{"compound": "AlN", "system": "Ge_Al–v_N, total spin moment of 1 μB in the -1 charge state and 0 μB in the -2 charge state, with a metastable structure in the -2 charge state", "method": "DD-r2SCAN", "remark": "one charge is never the lowest (negative U); a lower electronic state was found; such values missed their lab check", "vertical electron photoionization energy of the defect in charge state -2 [eV]": 1.93, "vertical emission energy for radiative capture of a hole by the defect in charge state -2 [eV]": 4.72}
{"compound": "alpha-quartz SiO2", "space_group": "P3_221, #154", "system": "B_i, total spin moment of 1 μB in the 0 charge state and 0 μB in the -1 charge state, with a metastable structure in the -1 charge state", "method": "DFT-r2SCAN", "remark": "one charge is never the lowest (negative U); a lower electronic state was found; such energies were too low in their lab check", "vertical electron photoionization energy of the defect in charge state -1 [eV]": 3.85, "vertical emission energy for radiative capture of a hole by the defect in charge state -1 [eV]": 2.76}
{"compound": "beta-Ga2O3", "space_group": "C2/m", "system": "N on O's site next to a vacancy of Ga, on the Ga site with 4 O neighbours at a mean 1.84 Å and the O site with 3 Ga neighbours at a mean 1.87 Å, net spin 2 μB at charge 0 and 1 μB at charge -1", "method": "DFT-r2SCAN", "remark": "one charge is never the lowest (negative U); such energies were too low in their lab check", "vertical electron photoionization energy of the defect in charge state -1 [eV]": 2.37}
{"compound": "HfZrO4", "space_group": "Pc, #7", "system": "N_i, total spin moment of 0 μB in the +5 charge state and 1 μB in the +4 charge state, with a metastable structure in the +5 charge state", "method": "DD-r2SCAN", "remark": "a lower electronic state was found; one charge is never the lowest (negative U); an unsure charge correction; a lower structure may be missing; the host also self-traps holes; such values missed their lab check", "vertical valence-band-to-defect transition energy, initial charge +5 [eV]": 2.11}
{"compound": "bixbyite In2O3", "space_group": "Ia-3, #206", "system": "As_O, total spin moment of 0 μB in the +3 charge state and 1 μB in the +2 charge state, with a metastable structure in the +3 charge state", "method": "DD-r2SCAN", "remark": "it has rearranged away from the named sites; a lower electronic state was found; one charge is never the lowest (negative U); such values missed their lab check", "vertical electron photoionization energy of the defect in charge state +2 [eV]": 3.36}
{"compound": "4H-SiC", "space_group": "P6_3mc, #186", "system": "Ge_Si–Ti_Si, Si_h–Si_k site pair, M(q = 0) = 0 μ_B, M(q = -1) = 1 μ_B", "method": "DFT-HSE06", "remark": "the pair isn't bound at some charges; such energies were too low in their lab check", "vertical electron photoionization energy of the defect in charge state -1 [eV]": 0.54, "vertical emission energy for radiative capture of a hole by the defect in charge state -1 [eV]": 2.60}
{"compound": "InGaZnO4", "space_group": "P2/m, #10", "system": "N_O–Zn_Ga, ordered-cation model, O site with local environment Ga×2, Zn×2, mean 2.03 Å, N↑ − N↓ equivalent to 1 μB at q = -1 and 0 μB at q = -2", "method": "HISS", "remark": "the pair isn't bound at some charges; such values missed their lab check", "vertical electron photoionization energy of the defect in charge state -2 [eV]": 2.03, "vertical emission energy for radiative capture of a hole by the defect in charge state -2 [eV]": 2.02}
{"compound": "cubic Y2O3", "space_group": "Ia-3", "system": "Ti on Y's site, on the Y site with 6 O neighbours at a mean 2.28 Å, net spin 1 μB at charge 0 and 2 μB at charge -1", "method": "HISS", "remark": "a lower electronic state was found; such values missed their lab check", "vertical electron photoionization energy of the defect in charge state -1 [eV]": 2.09}
{"compound": "monoclinic HfO2", "space_group": "P21/c", "system": "N on O's site next to a vacancy of O, on the O site with 3 Hf neighbours at a mean 2.08 Å and the O site with 3 Hf neighbours at a mean 2.08 Å, net spin 0 μB at charge +3 and 1 μB at charge +2, in a metastable form at charge +3", "method": "HISS", "remark": "a lower electronic state was found; one charge is never the lowest (negative U); the host also self-traps holes; such values missed their lab check", "vertical valence-band-to-defect transition energy, initial charge +3 [eV]": 5.71}
{"compound": "ZnO", "system": "Na_Zn–v_O, total magnetic moment 0 μB for q = +1 and 1 μB for q = 0", "method": "DD-r2SCAN", "remark": "one charge is never the lowest (negative U); such values missed their lab check", "vertical electron photoionization energy of the defect in charge state 0 [eV]": 1.80, "vertical emission energy for radiative capture of a hole by the defect in charge state 0 [eV]": 1.55}
{"compound": "cassiterite (SnO2)", "system": "v_Sn, total magnetic moment 1 μB for q = -3 and 0 μB for q = -4", "method": "DFT-HSE06", "remark": "an unsure charge correction; such energies were too low in their lab check", "vertical electron photoionization energy of the defect in charge state -4 [eV]": 1.36, "vertical emission energy for radiative capture of a hole by the defect in charge state -4 [eV]": 1.50}
{"compound": "hexagonal La2O3", "system": "Bi_La, total magnetic moment 1 μB for q = +1 and 0 μB for q = 0", "method": "DFT-r2SCAN", "remark": "one charge is never the lowest (negative U); the host also self-traps holes; such energies were too low in their lab check", "vertical valence-band-to-defect transition energy, initial charge +1 [eV]": 1.08}